{"formula": "Mg2Al2S3Te2", "sg": "P-3m1", "xc": "LDA", "m_e* [mₑ]": 0.32}
{"formula": "Cs2BrClF12", "sg": "R-3", "xc": "r2SCAN+rVV10", "remark": "doubtful", "m_e* [mₑ]": 6.35}
{"formula": "K2AuIBr4", "sg": "C2/m", "xc": "mBEEF", "remark": "doubtful", "m_e* [mₑ]": 0.21}
{"formula": "MgAl2SnO6", "sg": "R3", "xc": "OFR2", "m_e* [mₑ]": 0.37}
{"formula": "Zn3STeSe", "sg": "Cc", "xc": "vdW-DF-cx", "m_e* [mₑ]": 0.11}
{"formula": "Cs2TiClBr5", "sg": "I4mm", "xc": "r2SCAN", "remark": "doubtful", "m_e* [mₑ]": 2.34}
{"formula": "cesium lead bromide", "sg": "Cmcm", "xc": "r2SCAN+D3(BJ)", "m_e* [mₑ]": 0.64}
{"formula": "LaAlTa2O8", "sg": "P2", "xc": "PBEsol", "remark": "doubtful", "m_e* [mₑ]": 3.09}
{"formula": "ordered SrTe1.5Se1.5", "sg": "Cm", "xc": "AM05", "m_e* [mₑ]": 0.58}
{"formula": "ordered Sn0.25Ge0.5Si0.25SeS", "sg": "P2", "xc": "PBEsol", "m_e* [mₑ]": 0.47}
{"formula": "Ba2SiS5", "sg": "Cm", "xc": "r2SCAN", "remark": "doubtful", "m_e* [mₑ]": 0.98}
{"formula": "Cu2MoSe4", "sg": "I-42m", "xc": "rVV10", "m_e* [mₑ]": 1.15}